First-principles data

orthorhombic Ca3SrK2Rb2Sb4 (space group Fmm2) by PBEsol => ⟨ε_∞⟩ 6.247, n_avg (long-wavelength limit, mean over directions) 2.499